First-principles data

We ran r²SCAN+rVV10 on BaMgBiSb [I4/mmm, #139] and found that its ε_2^inter(0.5 eV) is 6.5, its ε_2^inter(0.75 eV) is 8.4, its ε_2^inter(1 eV) is 3.4, its ε_2^inter(1.25 eV) is 2.2, its ε_2^inter(1.5 eV) is 2.3 and its ε_2^inter(2 eV) is 3.2. When TlBa5I4 [I4/m, #87] is calculated with r²SCAN+rVV10, the ε_2^inter(0.5 eV) is 25, the ε_2^inter(0.75 eV) is 17, the ε_2^inter(1 eV) is 13, the ε_2^inter(1.25 eV) is 9.2, the ε_2^inter(1.5 eV) is 6.7 and the ε_2^inter(2 eV) is 5.3. We ran r2SCAN meta-GGA on SrPd2Si2 [P4/nmm, #129] and found that its ε_2^inter(3 eV) is 3.7 and its ε_2^inter(5 eV) is 5.8. When Ni5As4 [C2/m] is calculated with r2SCAN meta-GGA, the ε_2^inter(3 eV) is 12 and the ε_2^inter(5 eV) is 7.8. When BaSn4Bi2 [C2/m, #12] is calculated with r²SCAN+rVV10, the ε_2^inter(0.5 eV) is 82, the ε_2^inter(0.75 eV) is 71, the ε_2^inter(1 eV) is 60, the ε_2^inter(1.25 eV) is 51, the ε_2^inter(1.5 eV) is 44 and the ε_2^inter(2 eV) is 30. When Hf2CuGe4 [Cmcm, #63] is calculated with r2SCAN meta-GGA, the ε_2^inter(3 eV) is 19 and the ε_2^inter(5 eV) is 13. When La2Os2Ge2C [C2/m, #12] is calculated with r2SCAN meta-GGA, the ε_2^inter(0.5 eV) is 33, the ε_2^inter(0.75 eV) is 29, the ε_2^inter(1 eV) is 20, the ε_2^inter(1.25 eV) is 16, the ε_2^inter(1.5 eV) is 15 and the ε_2^inter(2 eV) is 15. We ran r2SCAN meta-GGA on MgPd2Si [Cmcm, #63] and found that its ε_2^inter(0.5 eV) is 42, its ε_2^inter(0.75 eV) is 33, its ε_2^inter(1 eV) is 23, its ε_2^inter(1.25 eV) is 22, its ε_2^inter(1.5 eV) is 24 and its ε_2^inter(2 eV) is 18.